{"compound": "(11-20) Li2SrSe2 surface", "space_group": "P-3m1, no. 164", "system": "6.4 Å thin film", "method": "SG4", "surface formation energy [J/m2]": 0.59}
{"compound": "(110) RhPtGe surface", "space_group": "F-43m, no. 216", "system": "8.1 Å thin film", "method": "HSE06", "remark": "doubtful: it includes the strain energy of another functional's geometry", "surface formation energy [J/m2]": 1.66}
{"compound": "potassium dichloroiodate(I)", "space_group": "C2/c, no. 15", "system": "(001)-oriented surface, 13.0 Å thin film", "method": "r²SCAN+D3(BJ)-ATM+SOC", "surface formation energy [J/m2]": 0.13}
{"compound": "(11-20) Ba2PtAl2 surface", "space_group": "R-3m, no. 166", "system": "4.3 Å thin film", "method": "PET-OMAD-S (machine-learned potential)", "surface formation energy [J/m2]": 0.64}
{"compound": "Zr6AlO", "space_group": "R-3", "system": "(11-20) surface, 8.4 Å film", "method": "HISS", "remark": "doubtful: it includes the strain energy of another functional's geometry", "surface formation energy [J/m2]": 2.17}
{"compound": "(100) Rb2CuAuCl2Br4 surface", "space_group": "I4/mmm, no. 139", "system": "14.8 Å thin film", "method": "r2SCAN", "surface formation energy [J/m2]": 0.15}
{"compound": "(11-20) PtPdNi2 surface", "space_group": "R-3m, no. 166", "system": "5.3 Å thin film", "method": "EAM (force field)", "surface formation energy [J/m2]": 2.17}
{"compound": "(110) Cd2OSe surface", "space_group": "I-42d, no. 122", "system": "3.9 Å thin film", "method": "SevenNet-0+D3(BJ) (machine-learned potential)", "surface formation energy [J/m2]": 0.48}
{"compound": "Y2ZrN3", "space_group": "P-3m1", "system": "(10-10) surface, 11.6 Å film", "method": "PBEsol", "surface formation energy [J/m2]": 2.47}
{"compound": "(001) CaNiIn2 surface", "space_group": "Cmcm, no. 63", "system": "3.8 Å thin film", "method": "HSE06", "remark": "doubtful: it includes the strain energy of another functional's geometry", "surface formation energy [J/m2]": 1.14}
{"compound": "Lu2S2Te", "space_group": "Immm", "system": "(010) surface, 10.4 Å film", "method": "HSE06", "surface formation energy [J/m2]": 0.39}
{"compound": "(110) TiPt2Cu surface", "space_group": "P4/mmm, no. 123", "system": "9.1 Å thin film", "method": "r²SCAN+SOC", "surface formation energy [J/m2]": 1.52}
{"compound": "(110) TiNbPdZn surface", "space_group": "P4mm, no. 99", "system": "5.9 Å thin film", "method": "r²SCAN+D3(BJ)", "surface formation energy [J/m2]": 2.33}
{"compound": "(100) SrGaBi surface", "space_group": "Pnma, no. 62", "system": "12.5 Å thin film", "method": "HSE06", "remark": "doubtful: it includes the strain energy of another functional's geometry", "surface formation energy [J/m2]": 0.68}
{"compound": "(110) ScZrInGa surface", "space_group": "P4mm, no. 99", "system": "4.3 Å thin film", "method": "PBEsol", "surface formation energy [J/m2]": 1.32}
{"compound": "(110) CaMgGa2 surface", "space_group": "Fm-3m, no. 225", "system": "12.2 Å thin film", "method": "r2SCAN", "surface formation energy [J/m2]": 0.66}
{"compound": "(0001) Ba3RuN3 surface", "space_group": "P63/m, no. 176", "system": "5.5 Å thin film", "method": "HISS", "remark": "doubtful: it includes the strain energy of another functional's geometry", "surface formation energy [J/m2]": 0.50}
{"compound": "RhAg8", "space_group": "I4/mmm", "system": "(001) surface, 8.1 Å film", "method": "HSE06", "remark": "doubtful: it includes the strain energy of another functional's geometry", "surface formation energy [J/m2]": 0.95}
{"compound": "(001) CaRhP surface", "space_group": "P213, no. 198", "system": "9.2 Å thin film", "method": "SevenNet-0 (machine-learned potential)", "surface formation energy [J/m2]": 1.00}
{"compound": "(11-20) Hf2InN surface", "space_group": "R3m, no. 160", "system": "4.8 Å thin film", "method": "r²SCAN+SOC", "remark": "doubtful: it includes the strain energy of another functional's geometry", "surface formation energy [J/m2]": 1.79}
{"compound": "(001) Nb3Al2C surface", "space_group": "P4132, no. 213", "system": "7.1 Å thin film", "method": "PBEsol", "surface formation energy [J/m2]": 2.85}
{"compound": "(100) HfAu4Ga surface", "space_group": "Cmmm, no. 65", "system": "9.8 Å thin film", "method": "HSE12s", "remark": "doubtful: it includes the strain energy of another functional's geometry", "surface formation energy [J/m2]": 1.06}
{"compound": "Ti2Nb2In", "space_group": "C2/m", "system": "(010) surface, 11.1 Å film", "method": "HSE06", "remark": "doubtful: it includes the strain energy of another functional's geometry", "surface formation energy [J/m2]": 2.03}
{"compound": "YNi2CuGa4", "space_group": "R-3m", "system": "(10-10) surface, 4.7 Å film", "method": "PBEsol", "remark": "doubtful: the cells may differ in a second way, such as a distortion that only some of them made, so their differences needn't come from the stated change", "surface formation energy [J/m2]": 1.25}
{"compound": "Pt3Al", "space_group": "Pm-3m", "system": "(311) surface, 4.7 Å film", "method": "r²SCAN+rVV10", "surface formation energy [J/m2]": 2.30}
{"compound": "(101) anatase titania surface", "space_group": "I41/amd, no. 141", "system": "14.0 Å thin film", "method": "PBEsol", "surface formation energy [J/m2]": 0.58, "experimental value": "TiO2 (anatase, I41/amd): mean surface energy 0.7 J/m²"}
{"compound": "Fe6Co", "space_group": "R-3m", "system": "(0001) surface, 11.3 Å film", "method": "PET-OMat-S (machine-learned potential)", "surface formation energy [J/m2]": 2.74}
{"compound": "(100) PtPd3P surface", "space_group": "C2/m, no. 12", "system": "10.9 Å thin film", "method": "r²SCAN+SOC", "remark": "doubtful: it includes the strain energy of another functional's geometry", "surface formation energy [J/m2]": 1.49}
{"compound": "(010) YZrSe3 surface", "space_group": "P21/m, no. 11", "system": "3.8 Å thin film", "method": "r2SCAN", "surface formation energy [J/m2]": 0.42}
{"compound": "(11-20) Ba2CuZn surface", "space_group": "R3m, no. 160", "system": "4.5 Å thin film", "method": "vdW-DF", "remark": "doubtful: it includes the strain energy of another functional's geometry", "surface formation energy [J/m2]": 0.67}
{"compound": "(110) TaTcIrAl surface", "space_group": "F-43m, no. 216", "system": "13.1 Å thin film", "method": "r2SCAN", "surface formation energy [J/m2]": 2.90}
{"compound": "(110) Ta3Mo4Cr surface", "space_group": "P4/mmm, no. 123", "system": "8.9 Å thin film", "method": "SevenNet-0 (machine-learned potential)", "surface formation energy [J/m2]": 2.51}